Computed values

PBE predicts that monoclinic SnWO5 (Pm) (-1.2% [001] uniaxial strain) has a longest distance from W to its first shell of neighbours of 2.059 Å and a mean transverse strain of 0.162 %.
r2SCAN gives monoclinic Ta4WTiC6 (C2/m) (under biaxial strain of +2.4% in the (100) plane) a longest distance from W to its first shell of neighbours of 2.267 Å and a strain normal to the (100) plane of -1.603 %.
PBE+D3(BJ) predicts that orthorhombic NbW2MoS8 (Imm2) (-3% [001] uniaxial strain) has a longest distance from W to its first shell of neighbours of 2.414 Å and a mean transverse strain of 0.547 %.
PBEsol predicts that orthorhombic NbW5 (Cmmm) (at p = 6 GPa) has a longest distance from W to its first shell of neighbours of 3.192 Å and a change in volume of -1.942 %.
rVV10 predicts that WRe3O12 (Pmm2) (+1.6% uniaxial strain along [100]) has a longest distance from W to its first shell of neighbours of 1.998 Å and a mean transverse strain of -0.710 %.
PBEsol gives orthorhombic VW (Cmmm) (under biaxial strain of +1% in the (001) plane) a longest distance from W to its first shell of neighbours of 2.711 Å and a strain normal to the (001) plane of -1.018 %.
r2SCAN+rVV10 gives orthorhombic TaW2MoS8 (Pmm2) (-3% [100] uniaxial strain) a longest distance from W to its first shell of neighbours of 2.427 Å and a mean transverse strain of 0.550 %.
PBE+D3(BJ) predicts that monoclinic W4Se5S3 (Cm) (under biaxial strain of -1.2% in the (100) plane) has a longest distance from W to its first shell of neighbours of 2.534 Å and a strain normal to the (100) plane of 0.443 %.